bare MgO film surface, (100) orientation, reaction MoO2Cl2 → MoO2Cl* + Cl* (dissociative adsorption), 1.41 nm² surface cell by r²SCAN+rVV10 (remark: not checked against measurements) -> adsorption energy prior to reaction, negative for binding -1.83 eV
clean p(2×2)-reconstructed Si(100) surface with buckled dimers, etch step CH3Cl(g) → CH3 (on 1 Si) + Cl (on 1 Si) (CH3Cl breaking its C-Cl bond), 1.18 nm² surface cell by r²SCAN+rVV10 (remark: not checked against measurements) -> pre-reaction adsorption energy, negative for a bound state -0.68 eV, reaction energy from the separated reactants to the product -3.30 eV
NH2/NH-terminated β-Si3N4(0001) (6.0 NH2 nm⁻², 6.0 NH nm⁻²), reaction N-SiH2(NEt2)* + NH3 → N-SiH2(NH2)* + HNEt2 (co-reactant's ligand exchange; following N-H* + SiH2(NEt2)2 → N-SiH2(NEt2)* + HNEt2; the grafted Si is bonded to one NH of the surface), 1.50 nm² surface cell by ωB97M-V//r²SCAN+rVV10 with a CCSD(T) cluster correction (remark: not checked against measurements) -> adsorption energy prior to reaction, negative for binding -0.29 eV, reaction energy with both reactants and products at infinite separation 0.21 eV, product-complex energy relative to the separated reactants (products adsorbed, not yet desorbed) -0.16 eV, E_des of the gaseous product 0.37 eV
monolayer MoSe2, etch step Cl2(g) → Cl (held as an anion, near the surface but with no covalent bond to it) + Cl (on 1 Se) (Cl2 breaking its Cl-Cl bond), 1.51 nm² surface cell by RPBE//r²SCAN+rVV10 (remark: not checked against measurements) -> pre-reaction adsorption energy, negative for a bound state -0.01 eV, reaction energy from the separated reactants to the product 1.03 eV
m-HfO2(-111) surface with mixed hydroxylation, 2.3 bridging and 2.3 terminal OH per nm², reaction (O)2Hf(NMe2)2* + H2O → (O)2Hf(NMe2)(OH)* + HNMe2 (co-reactant's ligand exchange; following O-H* + Hf(NMe2)4 → O-Hf(NMe2)3* + HNMe2 and then O-H* + O-Hf(NMe2)3* → (O)2Hf(NMe2)2* + HNMe2; the grafted Hf is bonded to four O of the surface), 1.31 nm² surface cell by RPBE//r²SCAN+rVV10 (remark: not checked against measurements) -> adsorption energy prior to reaction, negative for binding -0.61 eV, reaction energy with both reactants and products at infinite separation -0.75 eV, product-complex energy relative to the separated reactants (products adsorbed, not yet desorbed) -1.11 eV, E_des of the gaseous product 0.36 eV
pristine Ir(111) surface, etch step NF3(g) → F (on 1 Ir) + NF2 (on 1 Ir) (NF3 breaking its N-F bond), 1.02 nm² surface cell by RPBE//r²SCAN+rVV10 (remark: not checked against measurements) -> pre-reaction adsorption energy, negative for a bound state 0.48 eV, reaction energy from the separated reactants to the product -1.06 eV
α-cristobalite SiO2(101) surface with 4.9 single silanol groups/nm², reaction O-Si(OEt)3* + H → O-Si(OEt)2(OCHMe)* + H2 (hydrogen abstraction by a radical; following O-H* + Si(OEt)4 → O-Si(OEt)3* + EtOH; the grafted Si is bonded to one O of the surface), 1.63 nm² supercell by HSE06-D3(BJ)//r²SCAN+rVV10 with a ωB97M-V cluster correction (remark: not checked against measurements; no other adsorption site was searched) -> adsorption energy prior to reaction (negative values indicate binding) 0.09 eV
otherwise clean GaP(001)-2×4 with mixed dimers, reaction H2(g) + CH3* → H* + CH4(g) (exchange with a surface group; the molecule's H atom bonds to the surface group's C atom, and the rest of the molecule stays on the surface) at a surface Ga atom, a neighbouring P bears H, 2.36 nm² cell by ωB97M-V//r²SCAN+rVV10 (remark: not checked against measurements) -> adsorption energy prior to reaction, negative for binding -0.08 eV, reaction energy with both reactants and products at infinite separation -0.41 eV, product-complex energy relative to the separated reactants (products adsorbed, not yet desorbed) -0.55 eV, E_des of the gaseous product 0.14 eV
clean Si(001)-2×1, reaction H2O(g) → OH* + H* (dissociative adsorption) at the two atoms of one dimer (bare Ge and bare Ge), 2.36 nm² cell by RPBE//r²SCAN+rVV10 (remark: not checked against measurements; the adsorbed state is at another site) -> adsorption energy prior to reaction, negative for binding -0.42 eV
clean (001) surface of GaAs in the β2(2×4) structure, reaction In(CH3)3(g) → In(CH3)2* + CH3* (dissociative adsorption) at the two atoms of one dimer (bare As and bare As), one of the top dimers, in-plane cell area 2.55 nm² by HSE06-D3(BJ)//r²SCAN+rVV10 (remark: not checked against measurements) -> adsorption energy prior to reaction, negative for binding -0.86 eV, reaction energy relative to the separated reactants -1.75 eV
4H-SiC(000-1) with single-bilayer steps and hydrogen passivation everywhere but the reaction site, reaction N2(g) → N2* (addition to dangling bonds; one N atom bonds to each site) at two neighbouring atoms of a step's edge (bare Si and bare Si), 2.62 nm² surface cell by ωB97M-V//r²SCAN+rVV10 (remark: not checked against measurements; a structure isn't fully relaxed; its electronic state is in doubt) -> adsorption energy prior to reaction, negative for binding -0.12 eV, reaction energy relative to the separated reactants -0.67 eV
Mo(110), with half a layer of O in threefold hollows (2×1), etch step HCl(g) → Cl (on 3 Mo) + H (on 1 O) (HCl splitting its H-Cl bond, starting over Mo and O), 1.12 nm² surface cell by rev-vdW-DF2//r²SCAN+rVV10 (remark: not checked against measurements) -> pre-reaction adsorption energy, negative for a bound state -0.34 eV, reaction energy from the separated reactants to the product -1.31 eV
bare Cu(110), reaction MoO2Cl2 → MoO2Cl* + Cl* (dissociative adsorption), 1.08 nm² cell by rev-vdW-DF2//r²SCAN+rVV10 (remark: not checked against measurements) -> adsorption energy prior to reaction, negative for binding -1.94 eV, reaction energy relative to the separated reactants -2.06 eV
AlN(10-10) with every surface Al capped by one NH2 and every surface N by one H, reaction N-AlMeCl* + H → N-AlCl(CH2)* + H2 (hydrogen abstraction by a radical; following N-H* + AlMe2Cl → N-AlMeCl* + CH4; the grafted Al is bonded to one N and one NH2 of the surface), 0.93 nm² supercell by r²SCAN+rVV10 (remark: not checked against measurements; no other adsorption site was searched) -> adsorption energy prior to reaction (negative values indicate binding) -0.19 eV
clean (10-10) face of ZnO in the wurtzite structure, etch step CHF3(g) → CHF2 (on 1 O) + F (on 2 Zn) (CHF3 breaking its C-F bond), 1.34 nm² surface cell by HSE06-D3(BJ)//r²SCAN+rVV10 (remark: not checked against measurements) -> pre-reaction adsorption energy (negative = favorable) -0.47 eV, reaction energy from separated reactants to product -0.94 eV
clean InP(110), reaction H2O(g) → OH* + H* (dissociative adsorption; OH goes to the In atom and H to the P atom) at two top atoms that surface each other across a trough (bare In and bare P), 1.47 nm² cell by rev-vdW-DF2//r²SCAN+rVV10 (remark: not checked against measurements) -> adsorption energy prior to reaction (negative values indicate binding) -0.85 eV, reaction energy relative to the separated reactants -0.18 eV
clean anatase TiO2(101), etch step CH3F(g) → CH3 (on 1 O) + F (on 1 Ti) (CH3F breaking its C-F bond), 1.16 nm² surface cell by rev-vdW-DF2//r²SCAN+rVV10 (remark: not checked against measurements) -> pre-reaction adsorption energy, negative for a bound state -0.51 eV, reaction energy from the separated reactants to the product -1.14 eV
Si0.25Ge0.75(001)-(2×1), clean surface, reaction SiH3CH3(g) → SiH2CH3* + H* (dissociative adsorption) at the two atoms of one dimer (bare Si and bare Si), 2.51 nm² surface cell by rev-vdW-DF2//r²SCAN+rVV10 (remark: not checked against measurements; one random arrangement of the alloy) -> adsorption energy prior to reaction, negative for binding -0.45 eV, reaction energy relative to the separated reactants -1.98 eV
bare a-InGaZnO4, etch step *GaBr + *O + HBr(g) → *GaBr-Br + *O-H (HBr splitting its H-Br bond; once the site has reacted with 1 HBr), at a site with one Ga that starts bonded to O at 1.83, O at 1.86, O at 1.87 and Br at 2.28 Å, 1.16 nm² cell by r²SCAN+rVV10 (remark: not checked against measurements; one patch of a glass that a learned potential made) -> pre-reaction adsorption energy (negative = favorable) -0.90 eV
unpassivated IrO2(110) surface, etch step CH3F(g) → CH3 (on 1 O) + F (on 1 Ir) (CH3F breaking its C-F bond), 1.20 nm² surface cell by r²SCAN+rVV10 (remark: not checked against measurements) -> pre-reaction adsorption energy, negative for a bound state -1.13 eV, reaction energy from the separated reactants to the product -2.49 eV
In0.5Ga0.5As(110) (clean surface), etch step HCl(g) → Cl (on 1 Ga) + H (on 1 As) (HCl splitting its H-Cl bond, starting over Ga and As), 1.46 nm² surface cell by rev-vdW-DF2//r²SCAN+rVV10 (remark: not checked against measurements; the alloy is an ordered stand-in) -> pre-reaction adsorption energy (negative = favorable) -0.43 eV, reaction energy from separated reactants to product -0.99 eV, energy of the same dissociation (from the separated reactants to its lowest product found, which may be bonded otherwise than in the equation) -1.16 eV
Ge(100)-(2×1) slab fully Cl-capped at the dimers, one Cl per dimer atom, etch step Cl2(g) → Cl (on its neighbour Ge) + Cl (on the site's own Ge), with the surface's Ge-Ge (the named bond) parted (the first reaction of Cl2 near the Ge-Ge back bond of (*Ge)2GeCl2; once the site has reacted with 1 Cl2), 1.28 nm² surface cell by HSE06-D3(BJ)//r²SCAN+rVV10 with a ωB97M-V cluster correction (remark: not checked against measurements; includes the strain of a crowded layer) -> pre-reaction adsorption energy, negative for a bound state -0.23 eV, reaction energy from the separated reactants to the product -2.18 eV
pristine Al(111) surface, reaction RuCp2 → Ru(C5H5)* + C5H5* (dissociative adsorption), 1.10 nm² surface cell by rev-vdW-DF2//r²SCAN+rVV10 (remark: not checked against measurements) -> adsorption energy prior to reaction, negative for binding -0.53 eV, reaction energy relative to the separated reactants -1.58 eV, energy of reaction from isolated reactants to product, at the best site identified -1.81 eV
hydroxylated α-Al2O3(0001) surface (15.3 bridging OH nm⁻²), reaction O-H* + SiMe3(NEt2) → O-SiMe3* + HNEt2 (first ligand exchange), 1.37 nm² surface cell by ωB97M-V//r²SCAN+rVV10 (remark: not checked against measurements) -> adsorption energy prior to reaction, negative for binding -0.88 eV, reaction energy with both reactants and products at infinite separation -0.58 eV, energy of the separated products relative to the separated reactants, at the best site found -0.70 eV, product-complex energy relative to the separated reactants (products adsorbed, not yet desorbed) -1.10 eV, E_des of the gaseous product 0.52 eV